Computed values

We ran MACE-MPA-0 (machine-learned potential) on triclinic AgAu3Hg4S4 (P-1, triclinic) (remark: doubtful: the cell and its end members may not have kept one structure) and found that its energy of mixing from AuHgS and AgHgS in the C2/m structure is -2.363 meV/atom. We ran HSE on triclinic Ag3AuHg4S4 (P-1, triclinic) (remark: doubtful: it includes the strain energy of another functional's geometry) and found that its energy of mixing from AuHgS and AgHgS in the C2/m structure is -0.939 meV/atom.